Simulation summary

DFT-HSE06 predicts that YAgO2 (space group P63/mmc) has a mean atomic volume of 14.3 Å^3/atom. rev-vdW-DF2 gives orthorhombic C2 Ca1 N2 O2 (space group Immm, no. 71) a mean atomic volume of 13.3 Å^3/atom.